* TiTaMnIr (F-43m): rMS-RPBEl density of states within about 0.2 eV of the Fermi energy 0.881 states/eV per atom, mean magnitude of the group velocity on the Fermi surface 3.111 10⁵ m/s, highest spin magnetic moment among all atomic sites 0.000 μB